Formula; Space group; Case; Functional; Remark; Computed energy gap [eV]; experimental value
ordered Sc0.5In0.5N; P4/mmm, tetragonal; uniaxial [001] strain of -1.5%; GGA-PBEsol; -; 0.62; -
Ti2Yb2O7; Fd-3m, cubic; -; HSEsol; 4f levels left out; 4.17; -
GaN; -; -; HSE06@PBE; -; 3.21; band gap 3.4 eV (wurtzite, at Γ)
Al3YN4; P3m1, trigonal; -; HSE06 hybrid DFT; -; 3.47; -
W2S3Se; -; sheet; optB88-vdW; -; 1.74; -
Pt3Cs2S2Se2; Fmm2, orthorhombic; +2% (001) biaxial strain; GGA-PBE; -; 1.42; -
WMo; Imma; +2.4% uniaxial strain along [010]; DFT-LDA; -; 0.00; -
CdIn; Pm-3m; -; rev-vdW-DF2; -; 0.00; -
Nb2LiO5; Pmmn, orthorhombic; -; DFT-LDA; -; 0.00; -
wurtzite MgSe; P63mc; -; GW (G0W0@PBE); -; 3.93; MgSe (zincblende, F-43m): band gap 4.0 eV
ordered SnS0.5Se0.5; R-3m, rhombohedral; -; HSEsol; doubtful: the step to a band edge, which was taken from another method's bands, may not hold here; 0.00; -
VNbHf2O8; Cmm2, orthorhombic; -; DFT-LDA; -; 0.00; -